Calculated properties

Compound; Symmetry; Case; Functional; Remark; Effective mass of electrons [m₀]
SnTaNbO6; #8; -; mBEEF; -; 1.08
CsAlSe2; C2/c; -; PBEsol; -; 0.26
BaAlSnH; #156; -; r2SCAN+rVV10; -; 0.36
AgGa2AsSe2; #119; -; r2SCAN; -; 0.06
Al3InPAsSb2; #38; -; r2SCAN; -; 0.21
Sb4S2SeTe3; #8; atomically thin sheet, 1 layer; rVV10; -; 0.13
Sn4PtS3Se7; #8; -; HSE06; doubtful: differences from other cells or methods may come from unequal k-meshes, smearings or other settings; 0.59
Ca6SeS5; C2/m; -; GLLB-SC; doubtful; 0.44
YInSnBr6; #149; -; PBEsol; -; 0.98
CdBr2; #186; -; mTASK; -; 0.47
ScTeI; #59; atomically thin sheet, 2 layers; rVV10; doubtful; 1.13
Pd2GeO6; C2/m; sheet, 2 layers; HSE06+D3(BJ); -; 1.05